crystal; space group; method; formation energy per atom [eV per atom]; lab value
rhombohedral Ag3BiSe3; #161; r2SCAN+rVV10; -0.2; -
Hg8Zn3NiSe12; P1; r2SCAN+rVV10; -0.4; -
Mn5As4; Cmc21; r²SCAN; -0.4; -
orthorhombic ZrMnSi; #62; r²SCAN; -0.8; -
orthorhombic NaSCN; #62; r2SCAN+rVV10; -0.5; formation enthalpy -41.73 kcal/mol, or -0.4524 eV/atom (thiocyanate, 298 K)
perovskite HoGaO3; -; GGA-PBEsol; -2.8; -
monoclinic Ga2Te5; #12; r²SCAN; -0.3; -
cubic Zr3Ta3N; #227; r²SCAN; -0.5; -
tetragonal LuPb2; #139; r²SCAN; -0.2; -
HfTa5Nb6; Immm; r²SCAN; 0.0; -
LaOS; Cmce; r²SCAN; -2.9; -
tetragonal Cu3VO4; #121; r²SCAN; -1.3; -